Computed values

Q: What does hybrid DFT (HSE06) give for Sn4CSi3 (No. 38) ((001) plane strained biaxially by -0.5%)?
A: The density of states within about 0.2 eV of the Fermi level is 0.036 states/eV per atom.

Q: What does PET-OMat-S (machine-learned potential) give for TiWPd2Si2 (P21/m)?
A: The volume is 14.7 Å³ per atom.

Task: estimate the DFT (r2SCAN) result for UBi2O6 (No. 164).
Answer: volume 13.9 Å³ per atom

Q: What does DFT-PBEsol give for Mg3Cd2Zn3O8 (No. 8) (at a pressure of 12 GPa)?
A: The mean electron effective mass is 0.22 electron masses.